Computed values

HSE06 gives Ca$_2$MnO$_6$Ti (Fm$\bar{3}$m, No. 225) (remark: not the ground state) a computed band-gap energy of 2.75 eV.
WC gives zinc pyroarsenate (Zn$_2$As$_2$O$_7$) (C2/m, No. 12) a computed band-gap energy of 1.70 eV.
SCAN gives trizinc diantimonide (Zn$_3$Sb$_2$) (Pn$\bar{3}$m, No. 224) (P = 4.5 GPa) a computed band-gap energy of 0.00 eV.
PBEsol gives BiCaMg$_2$P (P3m1, No. 156) a computed band-gap energy of 0.60 eV.
HSE06 gives Al$_2$O$_6$SrTi (P4/mmm, No. 123) a computed band-gap energy of 1.28 eV.
r2SCAN predicts that SiSn (Pmma) (-3% uniaxial strain along [010]) has a computed band-gap energy of 0.00 eV.
HSE06 gives niobium pentafluoride (NbF$_5$) (I4/m, No. 87) a computed band-gap energy of 6.46 eV.
HSE06 predicts that SnGeSe2 (R-3m) (remark: doubtful: the gap is so narrow that the bands may be crossed or inverted) has a computed band-gap energy of 0.02 eV.
HSE06@PBE gives an isolated sheet of Bi$_2$SnTe$_4$ (at the lattice parameters of GeBi$_2$Te$_4$) a computed band-gap energy of 1.01 eV.
WC gives wurtzite magnesium sulphide (wurtzite-type initial configuration) a computed band-gap energy of 3.30 eV.
HSE06@PBE gives mercury(I) chloride (HgCl) (I4/mmm, No. 139) (ε$_{biax}$ = +1% in the (100) plane) a computed band-gap energy of 3.24 eV. Experiment gives unstrained HgCl (I4/mmm) a band gap of 3.5 eV.
r2SCAN predicts that gallium(III) phosphide (GaP) (R$\bar{3}$m, No. 166) (ε$_{biax}$ = +2.4% in the (0001) plane) has a computed band-gap energy of 1.23 eV. As measured, unstrained GaP (phase not stated) has a band gap of 2.24 eV (indirect, approximate).